{"compound": "zinc-blende CdTe", "space_group": "F-43m", "system": "As on Te's site next to P on Te's site, charge +2, C1 symmetry, atom: the defect's P, with 1 As and 3 Cd as neighbours", "method": "DFT-r2SCAN", "remark": "the defect has a further local mode, which wasn't calculated", "largest eigenvalue of the on-site force-constant matrix (all other atoms held fixed) [eV/Å²]": 10.5, "intermediate principal value of the onsite force-constant tensor Φii (all other atoms clamped) [eV/Å²]": 9.25, "minimum principal value of the onsite force-constant tensor Φii (all other atoms clamped) [eV/Å²]": 7.72}
{"compound": "reaction Al(dmap)(CH3)* → Al(CH3)* + dmap* on Al/Cu-terminated η2-CuAl(001) (axes b < c < a)", "system": "dmap: 1-dimethylamino-2-propoxide", "method": "optB88-vdW//rev-vdW-DF2", "remark": "the same calculation in rev-vdW-DF2 missed its lab check; DFT didn't follow the whole path", "activation barrier relative to the adsorbed reactant [eV]": 0.85}
{"compound": "uncovered (110) face of tantalum", "system": "surface Ta atom (bonded to 10 Ta, and to O of the adsorbate; 0.1 Å above the adsorbate-free surface's top heavy atom; one of 2 alike) beside intact adsorbed iPrOH, coverage 0.81 × 10¹⁴ cm⁻²", "method": "r²SCAN ΔSCF on r²SCAN+rVV10 geometries", "remark": "at best metastable, as a reacted form is lower", "binding energy of the Ta 4f7/2 photoemission line (zero at the Fermi level, calibrated using one measured line) [eV]": 22.08, "Ta 4f7/2 binding energy shift relative to the substrate peak [eV]": 0.52, "Ta 4f7/2 XPS shift due to initial-state effects, measured from the substrate's own peak [eV]": 0.66, "final-state relaxation term in BE(Ta 4f7/2) − BE(substrate Ta 4f7/2) [eV]": -0.14}
{"compound": "α-cristobalite SiO2(101) with 4.9 single silanols per nm²", "system": "reaction O-SiH3* + AcOH → O-SiH2(OAc)* + H2 (co-reactant's ligand exchange; following O-H* + SiH3(NiPr2) → O-SiH3* + HNiPr2; the grafted Si is bonded to one O of the surface), 1.63 nm² cell", "method": "transition-state theory on r²SCAN+rVV10", "remark": "this method missed its lab check on barriers", "log10 reaction rate (s⁻¹ per free site, from the gas, 1 Torr, 100 °C)": -2.5, "log10 reaction rate (s⁻¹ per free site, from the gas, 1 Torr, 200 °C)": -2.1, "log10 reaction rate (s⁻¹ per free site, from the gas, 1 Torr, 300 °C)": -1.8, "log10 reaction rate (s⁻¹ per free site, from the gas, 1 Torr, 400 °C)": -1.6, "log10 of the rate constant (s⁻¹) for reaction from the adsorbed state at 100 °C": -1.6, "log10 of the rate constant (s⁻¹) for reaction from the adsorbed state at 200 °C": 1.1}
{"compound": "Ga interstitial in a-La2Si2O7", "system": "defect charge 0, energetically preferred site of each cell, arithmetic mean over cells", "method": "r²SCAN+rVV10 on r²SCAN geometries", "remark": "not checked against measurements; a learned potential made the glass", "heat of solution relative to bulk Ga [eV]": 1.65, "E_sol (ref. free Ga atom) [eV]": -1.39}
{"compound": "CH3CH2CH3 adsorbed on the Ir (100) facet", "method": "optB88-vdW//rev-vdW-DF2", "remark": "the same calculation in rev-vdW-DF2 missed its lab check on binding energies", "G_ads (harmonic), 10 Pa, 200 °C [eV]": 0.55, "G_ads (harmonic), 10 Pa, 300 °C [eV]": 0.77, "G_ads (harmonic), 10 Pa, 400 °C [eV]": 0.99}
{"compound": "substrate-free film of 6 cation layers cut parallel to (10-10) from a wurtzite-type AlN crystal (P63mc)", "system": "3×2 cell with bare faces: 1 In substituted for Al, 92 Å² cell, dopant layer = 2nd cation layer from the surface", "method": "one-shot HSE06 on r²SCAN+rVV10 orbitals and geometries", "remark": "not checked against measurements; the k-mesh can miss a band edge", "depth of the valence band maximum below the vacuum level of the face near the dopants [eV]": 6.37, "ionisation energy of the far face [eV]": 6.45, "electron affinity (E_vac − EC), near-dopant face [eV]": 2.53, "EA (far face) [eV]": 2.61, "theoretical bandgap energy (counting any surface states) [eV]": 3.84}
{"compound": "wurtzite AlN", "system": "Tc_{Al}, N↑ − N↓ equivalent to 5 μB at q = -1 and 4 μB at q = -2", "method": "HISS", "remark": "such barriers missed their lab check, and real ones can be far lower", "classical thermal barrier for electron capture from the 1D configuration-coordinate model, starting charge state -1 [eV]": 0.01, "Marcus barrier height for electron trapping at the defect with charge -1 [eV]": 0.00}
{"compound": "P on In's site near the interface of pseudomorphic In0.5Ga0.5As on InP(001)", "system": "1.0 Å into the InP from interface 1, at a site bonded to 2 As + 2 P", "method": "DFT-HSE06", "remark": "one site in one model; this method missed its lab check", "vertical charge transition level above the In0.5Ga0.5As VBM (charge +2 → +1) [eV]": 0.66, "lattice relaxation energy following the vertical +2 → +1 transition [eV]": 0.24, "vertical charge transition level above the In0.5Ga0.5As VBM (charge +1 → +2) [eV]": 0.06, "lattice relaxation energy following the vertical +1 → +2 transition [eV]": 0.36, "ΔQ (+2/+1) [amu^½ Å]": 4.2}
{"compound": "CoCl/CoAl(110) adsorption system (Al/Co-terminated, precovered with 17.6 Co atoms nm⁻²)", "system": "supercell area of 0.91 nm²", "method": "rev-vdW-DF2", "remark": "an adsorbed state may be short-lived", "shortest Co(adsorbate)–Co(surface) bond length [angstrom]": 2.23, "closest Cl(ads)–Co(surf) contact [angstrom]": 2.31, "r(Co–Cl) within the adsorbate [angstrom]": 2.23}
{"compound": "reaction N2H4* → 2 NH2* on Ru(0001) precovered with 1.9 (MeCp) per nm²", "system": "supercell area of 1.59 nm²", "method": "RPBE//rev-vdW-DF2", "remark": "not checked against measurements", "surface reaction energy ΔE, each adsorbate in its own cell [eV]": -1.60}
{"compound": "amorphous SiO_x network with stoichiometry x = 1.5 (represented by Si44O66)", "system": "reaction Si-O + HCl → Si-Cl + H-O of one molecule with one Si-O bond, single site selected for low ETS, d(Si–O) = 1.66 Å, θ(Si–O–Si) = 121°, attacked Si bonded to 3 O + 1 Si, leaving O to 2 Si", "method": "r²SCAN+rVV10", "remark": "this method missed its lab check on reaction energies; the glass is a bond-switching model", "ΔG_rxn (25 °C, each gas at 1 bar) [eV]": 0.81, "ΔG_rxn (400 °C, each gas at 1 bar) [eV]": 1.37, "ΔG_rxn (900 °C, each gas at 1 bar) [eV]": 2.07}
{"compound": "an extra La atom in amorphous SiOₓ with x = 1.75", "system": "charge +1, Fermi level at mid-gap, mean over cells' lowest sites", "method": "HSE06 on r²SCAN geometries", "remark": "not checked against measurements; the glass is a bond-switching model", "E_sol (ref. free La atom) [eV]": -4.66}
{"compound": "amorphous Ga-Zn oxide (Ga:Zn = 5:1)", "system": "O atom (neighbours Ga at 1.85 Å (which has 4 O), Ga at 1.92 Å (5 O), Zn at 2.02 Å (4 O)), defect-free, quenched sample 8, 1 eV broadening, energy scale calibrated to ZnO's measured peak", "method": "LAK with a full core hole on r²SCAN geometries", "remark": "not checked against measurements; a learned potential made the glass", "cross section at the 1st of 2 maxima in the O K-edge NEXAFS spectrum [Mb]": 1.36, "O K-edge absorption cross section at the 2nd of 2 peaks [Mb]": 0.75}
{"compound": "(111) surface of CoSi2, terminated by a Si-Co-Si trilayer and initially bare, after adsorbing 12.8 Br per square nanometre", "system": "1.10 nm² supercell", "method": "r²SCAN+rVV10", "remark": "a rebuilt layer, which a real surface needn't reach; from a provisional projection", "back-bond strength as mean ICOHP before modification, Si–Co bonds that stay intact at surface Si bonding to 1 added Br [eV]": -2.43, "average Si-Co back-bond ICOHP after surface modification (unbroken bonds, surface Si with 1 added Br) [eV]": -1.76}
{"compound": "amorphous In-Zn oxide (In:Zn = 2:1)", "system": "O atom (bonded to 3 In and 1 Zn; 3.29 Å from the defect) at an O vacancy with one H 2.8 Å away (charge -1; as H on metal; the missing O was bonded to 3 In; the metals nearest to the vacant site are In at 1.4 Å, Zn at 2.0 Å, Zn at 2.4 Å, In at 2.5 Å and Zn at 3.2 Å)", "method": "DFT-r2SCAN", "remark": "such values missed their lab check; a learned potential made the glass; the structure isn't a minimum in HSE06; it may ionize in a larger cell; metals trap two of the electrons, and in HSE06 such forms are almost never as stable as charge +1", "electric quadrupole coupling constant C_Q of the O-17 nucleus [MHz]": -2.51, "η (EFG)": 0.68}
{"compound": "gas-phase ion-pair formation e⁻ + CrO2Et2 → CrO2Et⁻ (rearranged) + C2H5⁺ + e⁻", "method": "PBE0-D3(BJ)//ωB97X-D3(BJ)", "remark": "not checked against measurements; the double hybrid and the other functionals disagree", "thermodynamic threshold (T = 0 K) [eV]": 7.55}
{"compound": "β-Si3N4(0001) (NH2: 6.0/nm², NH: 6.0/nm²)", "system": "reaction N-H* + N-InMe2* → (N)2InMe* + CH4 (later ligand exchange; following N-H* + InMe3 → N-InMe2* + CH4; the grafted In is bonded to one N and two NH2 of the surface), cell area 1.50 nm²", "method": "HSE06-D3(BJ)//r²SCAN+rVV10", "remark": "r2SCAN+rVV10 missed its lab check on barriers", "energy barrier [eV]": 1.35, "transition-state energy relative to the adsorbed products [eV]": 1.70}
{"compound": "bare Si(100)-p(2×2) surface with asymmetric dimers", "system": "one impact of a neutral 25 eV Ne atom, normal incidence, aimed 0.1 Å from the topmost Si atom, impact parameters 0.10 Å to top-layer Si and 1.82 Å to Si lying 1.4 Å below the top, slab temperature 0 K, at maximum force on the projectile", "method": "r²SCAN+rVV10 on r²SCAN geometries", "remark": "not checked against measurements; one trajectory, not a mean", "potential energy referenced to the undisturbed surface and a distant projectile [eV]": 13.90}
{"compound": "an N vacancy with added OH near the interface of Al2O3 on GaN(0001)", "system": "1.5 Å into the GaN from interface 1, the Ga face, (0001), of GaN against Al2O3", "method": "HISS", "remark": "one site in one model; the passivant doesn't stay bonded at the defect; not checked against measurements", "OH binding energy (positive = bound) vs. the free radical, charge state 0 before and after [eV]": 5.06, "binding energy relative to the gas-phase OH radical (positive when bound), Fermi energy at the CBM of GaN [eV]": 4.24}
{"compound": "NaCl-type Al0.67Sc0.33N with 4.17% Zn and 4.17% Hf substitution on the cation sublattice", "system": "cell and ions relaxed to zero stress, single Al28Sc16Hf2Zn2N48 SQS cell", "method": "DFT-PBEsol", "remark": "the same calculation in HSE06 missed its lab check", "theoretical bandgap energy (counting any defect levels) [eV]": 1.15}
{"compound": "amorphous gallium-zinc oxide (2:1 Ga:Zn)", "system": "O atom (bonded to 3 Ga; 3.79 Å from the defect) at interstitial H (charge +1; as a hydroxyl; nearest metals Ga at 2.3 Å, Ga at 2.4 Å, Ga at 2.6 Å, Zn at 2.6 Å and Zn at 3.0 Å)", "method": "HSE06 on r²SCAN geometries", "remark": "such values missed their lab check; a learned potential made the glass", "electric quadrupole coupling constant C_Q of the O-17 nucleus [MHz]": 6.03}
{"compound": "HCO on CH2CHCH2/Rh(211) at a precoverage of 2.8 CH2CHCH2/nm²", "system": "supercell area of 1.07 nm²", "method": "rev-vdW-DF2", "remark": "an adsorbed state may be short-lived", "closest C(ads)–Rh(surf) contact [angstrom]": 2.08, "closest O(ads)–Rh(surf) contact [angstrom]": 2.09, "r(C–H) within the adsorbate [angstrom]": 1.11, "r(C–O) within the adsorbate [angstrom]": 1.30}
{"compound": "Ni-Al compound Ni5Al3", "space_group": "Cmmm", "system": "random distribution of Ni on the Al sublattice, defect concentration 17% on the Al sublattice, 6.2 per 100 sites overall, FM starting configuration", "method": "LDA on PBEsol geometries", "average magnitude of the atomic magnetic moments [μB]": 0.00, "maximum absolute atomic magnetic moment [μB]": 0.04}
{"compound": "rutile SnO2", "space_group": "P4_2/mnm", "system": "N_{O}-N_{O} pair, charge -1, Cs but nearly C2h symmetry, local vibrational mode: the 2nd highest of 2, mainly a stretch of Sn-N", "method": "RPBE at r²SCAN's lattice", "remark": "its lab check passed, but had no case like this; may lie within the host's longitudinal optical band", "harmonic wavenumber ν̃ [cm-1]": 791}
{"compound": "slab model of the orthorhombic Pca21 Hf0.5Zr0.5O2 (001) surface (free-standing, 8 cation layers)", "system": "polar c axis, alternating Hf/Zr planes, 1 × (F⁻ added to the positive face, O → F on the negative face) per 26 Å² surface cell", "method": "LDA on r²SCAN+rVV10 geometries", "remark": "not checked against measurements; rough, as the bare film leaves this phase", "ΔE_rxn per surface charge pair for bare slab + HF → modified slab + H2O [eV]": -1.814}
{"compound": "amorphous gallium-zinc oxide (1:5 Ga:Zn)", "system": "Ga atom (with a share of the trapped electrons; neighbours O at 1.85, 1.85 and 1.90 Å; nearest metal Zn at 2.53 Å; 2.56 Å from the defect) at interstitial H (charge -1; as a hydroxyl; nearest metals Zn at 2.3 Å, Zn at 2.4 Å, Zn at 2.6 Å, Ga at 2.6 Å and Zn at 2.6 Å)", "method": "HSE06 on r²SCAN geometries", "remark": "such values missed their lab check; a learned potential made the glass; metals trap two of the electrons, and in HSE06 such forms are almost never as stable as charge +1; includes a lasting rearrangement of the glass", "⁷¹Ga QCC (C_Q) [MHz]": 9.3, "η (EFG)": 0.77}
{"compound": "clean (010)-oriented NiSi surface (Pnma convention, b shorter than a and c)", "system": "surface Ni atom (bonded to H and 5 Si, and to Si of the adsorbate; 0.2 Å above the adsorbate-free surface's top heavy atom) beside intact adsorbed SiH2(NEt2)2, coverage 0.44 × 10¹⁴ cm⁻²", "method": "PBEsol ΔSCF on r²SCAN+rVV10 geometries", "remark": "its lab check passed, but had no case like this; the thin slab distorts; the surface is metastable, as it has a lower form; its calibration, in a metal, may not carry over", "binding energy of the Ni 2p3/2 photoemission line (zero at the Fermi level, calibrated using one measured line) [eV]": 853.19}
{"compound": "gaseous Ti((CH3)3CNH)(CH3)Cl2", "method": "ωB97X-D3(BJ)", "dipole moment [D]": 3.73}
{"compound": "amorphous oxide with a metal composition of In:Ga:Zn = 3:1:1", "system": "O atom (bonded to 3 In and 1 Ga; 3.94 Å from the defect) at interstitial H (charge -1; as H on metal; nearest metals In at 1.8 Å, In at 2.0 Å, Ga at 3.2 Å, Zn at 3.3 Å and Ga at 3.5 Å)", "method": "DFT-r2SCAN", "remark": "such values missed their lab check; a learned potential made the glass; usually not the lowest form at this charge", "electric quadrupole coupling constant C_Q of the O-17 nucleus [MHz]": -3.31, "η (EFG)": 0.85}
{"compound": "BN", "system": "knocked-on boron atom, h-BN structure, bonded to 3 N, 192-atom cell, 0 K, r2SCAN+rVV10 lattice parameters, PKA direction [1 -0.49 -0.51 -0.02] in four-index notation, 31° off-bond, 0.1 Å impact parameter on the B atom 2.5 Å ahead", "method": "r²SCAN molecular dynamics", "maximum displacement of the primary knock-on atom after a recoil of 11.9 eV [angstrom]": 0.92, "maximum displacement of the primary knock-on atom after a recoil of 17.2 eV [angstrom]": 1.49, "maximum displacement of the primary knock-on atom after a recoil of 20.6 eV [angstrom]": 1.64, "maximum displacement of the primary knock-on atom after a recoil of 24.8 eV [angstrom]": 1.74, "maximum displacement of the primary knock-on atom after a recoil of 29.7 eV [angstrom]": 1.82, "maximum displacement of the primary knock-on atom after a recoil of 35.7 eV [angstrom]": 1.90}
{"compound": "TiSi2", "space_group": "Cmcm", "system": "dissolved V, rich limits set by the pure elements or spontaneous vacancies, ignoring other compounds", "method": "PBEsol on r²SCAN geometries", "remark": "not checked against measurements", "Ti-rich equilibrium activation enthalpy of interstitial diffusion, with its most stable site as the zero of energy [eV]": 5.25, "Si-rich equilibrium activation enthalpy of interstitial diffusion, with its most stable site as the zero of energy [eV]": 6.20}